According to r²SCAN, the (100) surface of tetragonal YSc2ZrSb2 [I4mm] (d_slab = 6.2 Å) has a mean nearest-neighbour (NN) spacing of 2.973 Å, a distance between the top and bottom atomic planes of the slab of 4.774 Å and a minimum interatomic distance of 2.875 Å.
At the r²SCAN level, the (11-20) surface of rhombohedral Ag2Cu4Al [R3m] (d_slab = 4.1 Å) shows a mean nearest-neighbour (NN) spacing of 2.495 Å, a distance between the top and bottom atomic planes of the slab of 2.977 Å and a minimum interatomic distance of 2.316 Å.
According to GGA-PBEsol, the (100) surface of tetragonal U2Co2Al [P4/mbm] (d_slab = 3.5 Å) has a mean nearest-neighbour (NN) spacing of 2.388 Å, a distance between the top and bottom atomic planes of the slab of 1.858 Å and a minimum interatomic distance of 2.369 Å.
At the GGA-PBEsol level, a slab cut parallel to the (001) plane of Sc2Ti2CBi2 (film thickness ~15 Å, plane indexed on the ordered lattice, Lu replacing the outermost Sc atoms) shows a mean nearest-neighbour (NN) spacing of 2.411 Å, a vertical distance between the top and bottom atoms of 12.01 Å and a shortest interatomic distance between a substituted site and the remainder of the film of 2.248 Å.
At the r²SCAN level, the (11-20) surface of hexagonal LaHg2 [P6/mmm] (d_slab = 12.5 Å) shows a mean nearest-neighbour (NN) spacing of 3.071 Å, a distance between the top and bottom atomic planes of the slab of 10.53 Å and a minimum interatomic distance of 2.851 Å.
At the r²SCAN level, the (110) surface of tetragonal CaLa4Y [P4/mmm] (d_slab = 10.4 Å) shows a mean nearest-neighbour (NN) spacing of 3.581 Å, a distance between the top and bottom atomic planes of the slab of 8.391 Å and a minimum interatomic distance of 3.524 Å.
According to r²SCAN, the (10-10) surface of rhombohedral Sc4CoPd2Zn [R-3m] (d_slab = 6.6 Å) has a mean nearest-neighbour (NN) spacing of 2.622 Å, a distance between the top and bottom atomic planes of the slab of 5.403 Å and a minimum interatomic distance of 2.449 Å.
At the r²SCAN level, the (100) surface of orthorhombic TiTaMo4 [Cmmm] (d_slab = 6.7 Å) shows a mean nearest-neighbour (NN) spacing of 2.674 Å, a distance between the top and bottom atomic planes of the slab of 4.456 Å and a minimum interatomic distance of 2.619 Å.
According to HSE, the (100) surface of monoclinic AlB2P2As [C2] (d_slab = 10.3 Å) has a mean nearest-neighbour (NN) spacing of 2.044 Å, a distance between the top and bottom atomic planes of the slab of 8.814 Å and a minimum interatomic distance of 1.913 Å.
According to r²SCAN, the (100) surface of GaB2As2Sb [Imm2] (3.5 Å film) has a mean nearest-neighbour (NN) spacing of 2.104 Å, a distance between the top and bottom atomic planes of the slab of 2.602 Å and a minimum interatomic distance of 1.986 Å.
According to HSE, the (010) surface of orthorhombic BaSrZnP2 [Cmc21] (d_slab = 8.3 Å) has a mean nearest-neighbour (NN) spacing of 2.686 Å, a distance between the top and bottom atomic planes of the slab of 6.743 Å and a minimum interatomic distance of 2.386 Å.
At the r²SCAN level, the (010) surface of monoclinic Ga2AlNAs2 [Cm] (d_slab = 5.6 Å) shows a mean nearest-neighbour (NN) spacing of 2.071 Å, a distance between the top and bottom atomic planes of the slab of 4.428 Å and a minimum interatomic distance of 1.793 Å.
According to r²SCAN, the (100) surface of tetragonal HfTaAu [P4/nmm] (d_slab = 10.3 Å) has a mean nearest-neighbour (NN) spacing of 2.780 Å, a distance between the top and bottom atomic planes of the slab of 8.618 Å and a minimum interatomic distance of 2.724 Å.
According to GGA-PBEsol, the (001) surface of Sn2HgBi2 [P-1] (5.7 Å film) has a mean nearest-neighbour (NN) spacing of 2.912 Å, a distance between the top and bottom atomic planes of the slab of 4.112 Å and a minimum interatomic distance of 2.874 Å.
According to HSE, the (100) surface of monoclinic MgPbS2 [C2/m] (d_slab = 22.5 Å) has a mean nearest-neighbour (NN) spacing of 2.639 Å, a distance between the top and bottom atomic planes of the slab of 19.96 Å and a minimum interatomic distance of 2.560 Å.
According to r²SCAN, the (010) surface of monoclinic BaLa5Sb6 [C2/m] (d_slab = 6.9 Å) has a mean nearest-neighbour (NN) spacing of 3.249 Å, a distance between the top and bottom atomic planes of the slab of 4.932 Å and a minimum interatomic distance of 3.193 Å.
According to r²SCAN, the (100) surface of Y3IrO [Cmcm] (3.7 Å film) has a mean nearest-neighbour (NN) spacing of 2.384 Å, a distance between the top and bottom atomic planes of the slab of 2.761 Å and a minimum interatomic distance of 2.238 Å.
At the GGA-PBEsol level, a slab cut parallel to the (010) plane of silver(II,III) oxide (Ag3O4) (approx. thickness 9 Å, C instead of the outermost O) shows a mean nearest-neighbour (NN) spacing of 1.780 Å, a vertical distance between the top and bottom atoms of 10.77 Å and a shortest interatomic distance between a substituted site and the remainder of the film of 1.149 Å.
At the r²SCAN level, the (100) surface of Ca2CuO2Cl2 [I4/mmm] (5.7 Å film) shows a mean nearest-neighbour (NN) spacing of 2.301 Å, a distance between the top and bottom atomic planes of the slab of 4.007 Å and a minimum interatomic distance of 1.893 Å.
According to HSE, the (010) surface of monoclinic Ba2CaAg2S4 [C2/m] (d_slab = 6.1 Å) has a mean nearest-neighbour (NN) spacing of 2.577 Å, a distance between the top and bottom atomic planes of the slab of 5.027 Å and a minimum interatomic distance of 2.326 Å.
According to r²SCAN, the (110) surface of Sr2GeN2 [Cmce] (7.3 Å film) has a mean nearest-neighbour (NN) spacing of 2.114 Å, a distance between the top and bottom atomic planes of the slab of 6.477 Å and a minimum interatomic distance of 1.822 Å.
At the r²SCAN level, the (110) surface of orthorhombic Cu2CdSiS2Se2 [Fmm2] (d_slab = 8.3 Å) shows a mean nearest-neighbour (NN) spacing of 2.270 Å, a distance between the top and bottom atomic planes of the slab of 8.159 Å and a minimum interatomic distance of 2.044 Å.
According to r²SCAN, the (001) surface of rock salt tantalum carbide (d_slab = 6.7 Å) has a mean nearest-neighbour (NN) spacing of 2.161 Å, a distance between the top and bottom atomic planes of the slab of 4.644 Å and a minimum interatomic distance of 2.080 Å.
At the r²SCAN level, the (110) surface of orthorhombic Ru3B [Cmcm] (d_slab = 5.3 Å) shows a mean nearest-neighbour (NN) spacing of 2.078 Å, a distance between the top and bottom atomic planes of the slab of 4.271 Å and a minimum interatomic distance of 2.002 Å.